| compound | method | remark | thermodynamic threshold energy at 0 K [eV] |
|---|---|---|---|
| reaction B(NH$_{2}$)$_{2}$(g) + e⁻ → B(NH$_{2}$)⁺(g) + NH$_{2}$(g) + 2e⁻ | ωB97M-V//ωB97X-D3(BJ) | not checked against measurements | 12.85 |
| gas-phase dissociative ionization e⁻ + InCl3(NMe3) → InCl2(NMe3) + Cl⁺ + 2 e⁻ | B2GP-PLYP-D3(BJ)//ωB97X-D3(BJ) | not checked against measurements | 16.95 |
| electron-attachment-induced cleavage of vapor-phase TaHCl$_{3}$ into neutral TaCl$_{3}$ and the atomic hydrogen anion | CCSD(T)//ωB97X-D3(BJ) | not checked against measurements; a ground state's spin is unsure | 2.07 |
| gas-phase ion-pair formation e⁻ + In(allyl)Me → InMe⁺ + allyl⁻ + e⁻ | r2SCAN-D4//ωB97X-D3(BJ) | not checked against measurements | 7.43 |